Calculated properties

Task: estimate the r²SCAN result for hexagonal Pt$_9$Sc$_5$Si$_7$ (space group P-6, no. 174).
Answer: avg. Bader charge (Sc) 1.65 e, avg. Bader charge (Pt) -1.52 e and avg. Bader charge (Si) 0.77 e